DFT results

| Compound | Symmetry | Theory | Remark | Energy of mixing from InN and InBi in the F-43m structure [meV/atom] |
|---|---|---|---|---|
| In4Bi3N | P-43m | PET-OMAD-S (machine-learned potential) | doubtful: the cell and its end members may not have kept one structure | 155.7 |